[r2SCAN] HfTaVC2 (space group R3m, No. 160), neutral Ta-on-Hf antisite defect, 35-atom supercell: mean outward shift of the defect site's first shell of neighbours = -0.034 Å, largest shift of a host atom = 0.034 Å
[BEEF-vdW] Ag9Cu (space group P4/m, No. 83), (101) face, 10.1 Å thick layer (remark: doubtful: it includes the strain energy of another functional's geometry): surface energy = 0.9 J/m²
[HSE06] BaSrAgSb (space group F-43m, No. 216), Sb-site Bi, 1 of 8 replaced: substitution energy = 0.2 eV
[MACE-MPA-0 (machine-learned potential)] Ta2W2Mo (space group R-3m, No. 166), (11-20) face, 9.0 Å thick layer: surface energy = 2.9 J/m²
[PBEsol] UFe2CSi (space group Cmcm, No. 63): lattice constant a = 3.667 Å, lattice constant b = 10.59 Å, lattice constant c = 6.433 Å, density = 10.37 g/cm³, mean distance to the nearest neighbour = 2.028 Å, shortest distance between two atoms = 1.770 Å
[r2SCAN] zinc tetraborate (space group Cmcm, No. 63), B-site Al (site 1 of 2), 1 of 16 replaced: theoretical widest gap near the Fermi level = 5.996 eV, theoretical gap between filled and empty levels = 5.996 eV
[r2SCAN+SOC] Y4ScS4 (space group I4/m, No. 87), Sc-site In, 1 of 4 replaced: density of states within about 0.4 eV of the Fermi level = 0.503 states/eV per atom
[r2SCAN] AgTlO2 (space group R-3m, No. 166), (11-20) face, 3.4 Å thick layer: electron affinity = 4.7 eV
[r2SCAN] Pd4Ag5 (space group I4/mmm), (001) surface, 7.9 Å film (remark: doubtful): density of states within about 0.2 eV of the Fermi level = 0.438 states/eV per atom
[SevenNet-0 (machine-learned potential)] MnFePdNi (space group P3m1): volume = 13 Å³ per atom
[PET-OMat-S (machine-learned potential)] NbWO4 (space group I4_1md, No. 109) (remark: doubtful: it relaxed to a cell whose proportions differ from the given one's by over 8%): elastic constant C44 = 65.13 GPa, Poisson's ratio (Hill average) = 0.335, longitudinal speed of sound in a polycrystal = 6.132 km/s, transverse speed of sound in a polycrystal = 3.052 km/s, elastic Debye temperature = 437.4 K
[HSE06] Ti4TaRu (space group C2/m), (010) surface, 6.7 Å film: work function = 4.5 eV
[rVV10] Nb2Sn4S6Se5Cl (space group Cm, No. 8), pair in the close arrangement: interaction energy of the pair (negative for attraction) = -0.212 eV
[LDA] calcium titanate (space group R-3, No. 148), (10-11) face, 8.7 Å thick layer: theoretical band gap = 3.5 eV; vs measured: bulk CaTiO3 (perovskite, Pnma): band gap = 3.56 eV
[LDA] δ-molybdenum mononitride (space group P6_3mc, No. 186), Mo-site Ag (site 1 of 2), 1 of 16 replaced: density of states within about 0.4 eV of the Fermi level = 0.418 states/eV per atom
[N12] ZrRhPdNi (space group Pmmm, No. 47), Rh-site Zn, 1 of 8 replaced: density of states within about 0.4 eV of the Fermi level = 0.676 states/eV per atom, largest spin moment on one atom = 0.000 μB
[rev-vdW-DF2] Hf3Te2 (space group I4/mmm, No. 139), Te-site B, 10% B substitution: density of states within about 0.4 eV of the Fermi level = 0.627 states/eV per atom
[HSE06] Sc2CoAs (space group Amm2, No. 38), (110) face, 7.8 Å thick layer: electron affinity = 3.6 eV
[r2SCAN] Ni3Cu2Al (space group C2/m): density of states within about 0.4 eV of the Fermi level = 0.445 states/eV per atom
[r2SCAN] ordered TiCoCuGa0.5Al0.5 (space group P-4m2, No. 115), neutral Ga-on-Cu antisite defect, 32-atom cell, μ_i = μ_i(pure element): formation energy = 0.0 eV
[r2SCAN] Ag4SiSe4 (space group Cm, No. 8): theoretical smallest direct gap = 0.977 eV
[PET-OMat-S (machine-learned potential)] MgIr2Sn2 (space group P-3m1, No. 164), (10-10) face, 11.6 Å thick layer: surface energy = 1.4 J/m²
[LDA] ScSe5 (space group Cmcm), sheet, 2 layers (remark: doubtful): cleavage energy = 0.2 J/m²
[HSE06] NaInSeTe (space group Cc, No. 9), neutral vacancy on the Se sublattice, 32-atom supercell: theoretical widest gap near the Fermi level = 2.181 eV, theoretical gap between filled and empty levels = 2.181 eV
[HSE06] Ag2ClBr (space group Fmm2), (010) surface, 5.9 Å film: theoretical smallest direct gap = 3.354 eV
[r2SCAN+D3(BJ)-ATM] karelianite (vanadium sesquioxide): magnetic moment = 0.8 μB per atom
[HSE12] Y2AuCuSi2 (space group P-6m2, No. 187), (11-20) face, 8.3 Å thick layer: theoretical band gap = 0.0 eV
[GW (G0W0@r2SCAN)] Ge3Si11 (space group Cm, No. 8): theoretical widest gap near the Fermi level = 1.083 eV, theoretical gap between filled and empty levels = 1.083 eV
[r2SCAN] CaBiO2I (space group Cmcm, No. 63), (110) face, 20.9 Å thick layer: surface energy = 0.6 J/m²
[SevenNet-0 (machine-learned potential)] Li2SnS3 (space group Cc, No. 9): bulk modulus = 26 GPa
[r2SCAN] ordered Sc0.625In0.25Ga0.125N (space group Cm, No. 8), N-site P (site 7 of 8), 1 of 32 replaced: lattice constant a = 20.83 Å, lattice constant b = 3.241 Å, lattice constant c = 5.574 Å, mean distance from the doped site to its 6 nearest neighbours = 2.443 Å, change in volume per atom = 2.345 %
[PBEsol] Ag2Cu3Al2 (space group C2/m, No. 12): volume = 14 Å³ per atom